Within r2SCAN meta-GGA, a silver-on-zirconium substitution (Ag_Zr) in monoclinic O2Zr (net spin 1 μB at charge +2 and 0 μB at charge +1, in a metastable form at charge +1) (remark: the same atoms are lower as another defect; one charge would lose its carrier to a band; the host itself traps this carrier about as well; this method missed its lab check) is found to have a (2+/+) level relative to the valence band maximum of -0.25 eV and a (2+/+) level's depth below the conduction band minimum of 4.41 eV.
Within r²SCAN+rVV10 with HSE06 band edges, ruthenium at an interstitial site (Ru_i) in BiSbTe3 [No. 10] (an ordered alloy) (remark: an unsure finite-size correction; a lower state may be missing; spin-orbit coupling matters here, and is left out; less sure for a partly filled d or f shell; a charge may not be stable; this method missed its lab check) is found to have a (2+/+) level relative to the valence band maximum of 0.32 eV, a (2+/+) level's depth below the conduction band minimum of 0.29 eV, a (+/0) level relative to the valence band maximum of 0.41 eV, a (+/0) level's depth below the conduction band minimum of 0.19 eV, a (0/2-) level relative to the valence band maximum of 0.43 eV and a (0/2-) level's depth below the conduction band minimum of 0.17 eV.
Within G0W0 from r²SCAN + r²SCAN relaxation energies, tungsten at an interstitial site (W_i) in Al3GaP4 [No. 215] (an ordered alloy) (remark: a lower state may be missing; spin-orbit coupling matters here, and is left out; less sure for a partly filled d or f shell; not converged with the cell's size; not checked against measurements) is found to have a (+/0) level relative to the valence band maximum of 1.39 eV.
Within DD-r²SCAN, a fluorine–hydrogen defect pair (F_N–H_i) in hexagonal GaN (net spin 0 μB at charge +3 and 1 μB at charge +2) (remark: one charge is never the lowest (negative U); the pair isn't bound at some charges) is found to have a (3+/2+) level relative to the valence band maximum of 2.78 eV and a (3+/2+) level's depth below the conduction band minimum of 0.91 eV.
Interstitial Pt in ferroelectric LiTaO3 [R3c] was studied in r²SCAN with HSE06 band edges (remark: a lower state may be missing; spin-orbit coupling matters here, and is left out; less sure for a partly filled d or f shell; the host's gap is unsure; the guest may have taken a host atom's site), where its (2+/0) level relative to the valence band maximum equals 3.36 eV and its (2+/0) level's depth below the conduction band minimum equals 2.08 eV.
A lead-on-gallium substitution (Pb_Ga) in luzonite AlAs4Ga3 (an ordered alloy) was studied in HSE06 hybrid DFT (remark: spin-orbit coupling matters here, and is left out; this method missed its lab check), where its (+/0) level relative to the valence band maximum equals 1.35 eV and its (+/0) level's depth below the conduction band minimum equals 0.32 eV.
Within r2SCAN meta-GGA, one excess Co atom in amorphous carbon hydrogenated to 36 at.% H (mean over cells' lowest sites) (remark: not checked against measurements; the glass is a bond-switching model; charge or spin leaves the guest in some cells) is found to have a (+/0) level relative to the valence band maximum of 0.41 eV and a (0/-) level relative to the valence band maximum of 1.96 eV.
A gold-on-gallium substitution (Au_Ga) in zinc blende AsGa (net spin 3 μB at charge +1 and 2 μB at charge 0) was studied in DD-r²SCAN (remark: the spin is unsure), where its (+/0) level relative to the valence band maximum equals 0.00 eV and its (+/0) level's depth below the conduction band minimum equals 1.34 eV.
Ni on Ti's site in Pb2ZrTiO6 [R3m] was studied in r²SCAN with HSE06 band edges (remark: less sure for a partly filled d or f shell; a charge may not be stable; the host's gap is unsure; this method missed its lab check), where its (2+/0) level relative to the valence band maximum equals 0.21 eV, its (2+/0) level's depth below the conduction band minimum equals 3.67 eV, its (0/-) level relative to the valence band maximum equals 1.05 eV, its (0/-) level's depth below the conduction band minimum equals 2.83 eV, its (-/2-) level relative to the valence band maximum equals 1.10 eV and its (-/2-) level's depth below the conduction band minimum equals 2.78 eV.
Pt on Ga's site in GaAl7N8 [Cm] (an ordered alloy) was studied in r²SCAN with HSE06 band edges (remark: spin-orbit coupling matters here, and is left out; less sure for a partly filled d or f shell; a charge may not be stable; an unsure finite-size correction; the host's gap may be too narrow), where its (3+/2+) level relative to the valence band maximum equals 0.10 eV and its (3+/2+) level's depth below the conduction band minimum equals 5.12 eV.
Within DD-RSH-CAM, molybdenum at an interstitial site (Mo_i) in tetragonal OSn (remark: an unsure finite-size correction; a lower state may be missing; less sure for a partly filled d or f shell; the host's gap may be too wide; this method missed its lab check) is found to have a (+/0) level relative to the valence band maximum of 0.49 eV.
An aluminum-on-scandium substitution (Al_Sc) in cubic O3Sc2 [No. 206] (on the Sc site with 6 O neighbours at a mean 2.12 Å, net spin 0 μB at charge 0 and 1 μB at charge -1) was studied in r2SCAN meta-GGA (remark: one charge would lose its carrier to a band; this method missed its lab check), where its (0/-) level relative to the valence band maximum equals 4.69 eV and its (0/-) level's depth below the conduction band minimum equals -0.25 eV.
Within DD-RSH-CAM, a palladium-on-aluminum substitution (Pd_Al) in AlAs8Ga7 [No. 216] (an ordered alloy) (remark: spin-orbit coupling matters here, and is left out; less sure for a partly filled d or f shell) is found to have a (+/0) level relative to the valence band maximum of 0.22 eV, a (+/0) level's depth below the conduction band minimum of 1.49 eV, a (0/-) level relative to the valence band maximum of 0.62 eV and a (0/-) level's depth below the conduction band minimum of 1.09 eV.
Within r²SCAN with HSE06 band edges, a ruthenium-on-silicon substitution (Ru_Si) in zircon-type HfO4Si (remark: less sure for a partly filled d or f shell; a charge may not be stable; the carriers may be the host's own; the host's gap may be too narrow) is found to have a (3+/2+) level relative to the valence band maximum of 0.21 eV and a (3+/2+) level's depth below the conduction band minimum of 7.04 eV.
an extra Rh atom in amorphous TiO2 (mean over cells' lowest sites) was studied in r2SCAN meta-GGA (remark: not checked against measurements; a learned potential made the glass), where its (3+/+) level relative to the valence band maximum equals 2.04 eV.
An iron-on-carbon substitution (Fe_C) in CN4Si2 [No. 41] was studied in r²SCAN with HSE06 band edges (remark: less sure for a partly filled d or f shell; the host's gap may be too narrow; this method missed its lab check), where its (+/0) level relative to the valence band maximum equals 1.31 eV, its (+/0) level's depth below the conduction band minimum equals 4.46 eV, its (0/-) level relative to the valence band maximum equals 3.24 eV, its (0/-) level's depth below the conduction band minimum equals 2.53 eV, its (-/2-) level relative to the valence band maximum equals 4.23 eV and its (-/2-) level's depth below the conduction band minimum equals 1.54 eV.
Within r²SCAN+rVV10 with HSE06 band edges + a hydrogenic model with r²SCAN's band mass, a gadolinium-on-molybdenum substitution (Gd_Mo) in 3R-MoS2 (remark: the carriers may be the host's own; this method missed its lab check; 4f levels left out) is found to have a (0/-) level relative to the valence band maximum of 0.08 eV and a (0/-) level's depth below the conduction band minimum of 1.34 eV.
A calcium–vacancy defect pair (Ca_Al–V_N) in 2H-AlN (net spin 1 μB at charge -1 and 0 μB at charge -2) was studied in HISS (remark: this method missed its lab check), where its (-/2-) level relative to the valence band maximum equals 5.84 eV and its (-/2-) level's depth below the conduction band minimum equals 0.78 eV.
Within r²SCAN with HSE06 band edges, a lithium-on-gallium substitution (Li_Ga) in alpha-Ga2O3 [No. 167] (remark: the carriers may be the host's own; a charge may not be stable; the host's gap may be too narrow; the carriers probably lie mostly on the host's atoms) is found to have a (2+/0) level relative to the valence band maximum of 0.70 eV and a (2+/0) level's depth below the conduction band minimum of 3.93 eV.
OH on S's site in free-standing monolayer SnS (puckered) was studied in r²SCAN+rVV10+SOC (remark: one charge is never the lowest in HSE06 (negative U); such values missed their lab check), where its (+/0) level relative to the valence band maximum equals 1.26 eV, its (+/0) level's depth below the conduction band minimum equals 0.53 eV, its ε(+1/0) vs. vacuum equals -3.70 eV, its (0/-) level relative to the valence band maximum equals 1.12 eV, its (0/-) level's depth below the conduction band minimum equals 0.67 eV and its ε(0/-1) vs. vacuum equals -3.84 eV.
A carbon–yttrium defect pair (C_O–Y_Al) in α-Al2O3 (in its lowest form at each charge) was studied in r2SCAN meta-GGA (remark: not checked against measurements), where its (0/-) level relative to the valence band maximum equals 3.19 eV, its ∂(ε(0/-1) − E_VBM)/∂P equals 12 meV/GPa and its d(EC − ET)/dp, 0/-1 level equals 37 meV/GPa.
Within r²SCAN+rVV10 with HSE06 band edges, interstitial Fe in MgZnSe2 [P-4m2] (an ordered alloy) (remark: a lower state may be missing; less sure for a partly filled d or f shell; the host's gap may be too narrow) is found to have a (2+/+) level relative to the valence band maximum of 1.15 eV, a (2+/+) level's depth below the conduction band minimum of 1.79 eV, a (+/0) level relative to the valence band maximum of 2.63 eV and a (+/0) level's depth below the conduction band minimum of 0.31 eV.
Platinum at an interstitial site (Pt_i) in HfO4Zr [No. 65] was studied in HSE06 hybrid DFT (remark: a lower state may be missing; spin-orbit coupling matters here, and is left out; less sure for a partly filled d or f shell; the host's gap may be too narrow; this method missed its lab check), where its (4+/2+) level relative to the valence band maximum equals 2.03 eV, its (4+/2+) level's depth below the conduction band minimum equals 3.33 eV, its (2+/0) level relative to the valence band maximum equals 2.95 eV, its (2+/0) level's depth below the conduction band minimum equals 2.40 eV, its (0/2-) level relative to the valence band maximum equals 4.25 eV and its (0/2-) level's depth below the conduction band minimum equals 1.11 eV.
Within HSE06 hybrid DFT, niobium atom replacing platinum in a free-standing 1T-PtS2 monolayer (remark: such values missed their lab check) is found to have a (+/0) level relative to the valence band maximum of 1.20 eV, a (+/0) level's depth below the conduction band minimum of 1.49 eV and an ε(+1/0) vs. vacuum of -5.82 eV.